{"compound": "InGaNAs", "space_group": "R3m", "system": "(11-20) surface, 3.7 Å film", "method": "PBE+D3(BJ)", "ionization potential [eV]": 5.19}
{"compound": "Al2SeS", "space_group": "P3m1, trigonal", "system": "two-dimensional structure, 4 layers thick", "method": "PBE+D3(BJ)", "average nearest-neighbor distance ⟨dNN⟩ [Å]": 2.382, "vertical distance between the top and bottom atoms [Å]": 28.69, "mean interlayer spacing ⟨d⟩ [Å]": 7.928}
{"compound": "HgZn7S6Se2", "space_group": "Cm", "system": "neutral Zn vacancy (site 5 of 7), 32-atom cell, from the pure elements", "method": "r2SCAN+SOC", "remark": "doubtful: it includes the strain energy of another functional's geometry", "defect formation enthalpy ΔHf [eV]": 3.94}
{"compound": "3R-CuInO2", "system": "neutral Cu on the In site (Cu_In), (0001) biaxial strain ε = -2%, 28-atom cell, relative to the pure elements", "method": "GGA-PBE", "defect formation enthalpy ΔHf [eV]": 2.61}
{"compound": "3R-MoSe2", "space_group": "R3m, rhombohedral", "system": "two-dimensional structure, layer count 1", "method": "PBE+D3(BJ)", "electron affinity χ [eV]": 3.74}
{"compound": "MnReS4", "space_group": "P-1, triclinic", "system": "two-dimensional structure, layer count 1", "method": "PBE+D3(BJ)", "average nearest-neighbor distance ⟨dNN⟩ [Å]": 2.286, "vertical distance between the top and bottom atoms [Å]": 3.326, "lattice parameter a [Å]": 6.213, "b [Å]": 6.330}
{"compound": "MgHgS2 (11-20) surface", "space_group": "R3m, rhombohedral", "system": "4.1 Å thick", "method": "HSE06@PBE", "electron affinity χ [eV]": 3.36}
{"compound": "ZrSe2", "system": "Hf dopant on a Zr site (Hf_Zr) in a sheet, 1/12 substitution", "method": "GGA-PBEsol", "ΔE_sub [eV]": 0.14}